## monoclinic PbZrO3 (space group Cm, no. 8)
DFT (r2SCAN) results
NLO coefficient d_powder: 3.32 pm/V
largest nonlinear optical coefficient d with fundamental and second harmonic polarised in the same direction: 5.39 pm/V
Miller's delta: 0.036 pm/V

## bulk Janus 3R-MoSeS
DFT (r2SCAN) results
NLO coefficient d_powder: 14.0 pm/V
largest nonlinear optical coefficient d with fundamental and second harmonic polarised in the same direction: 33.5 pm/V
Miller's delta: 0.009 pm/V

## Al3Si2O7(OH)3 (space group P-1)
DFT (r2SCAN) results
NLO coefficient d_powder: 0.00 pm/V
largest nonlinear optical coefficient d with fundamental and second harmonic polarised in the same direction: 0.00 pm/V

## Ca2ZnO3 (space group Cmc21)
DFT (r2SCAN) results
NLO coefficient d_powder: 1.72 pm/V
largest nonlinear optical coefficient d with fundamental and second harmonic polarised in the same direction: 3.92 pm/V
Miller's delta: 0.123 pm/V